Computed values

Within DFT (r2SCAN), monoclinic Cd2InGaGe2N6 (P21, #4) is found to have a density of 6.71 g/cm³, an energy above competing phases of 31 meV/atom and a cohesive energy of 3.82 eV/atom.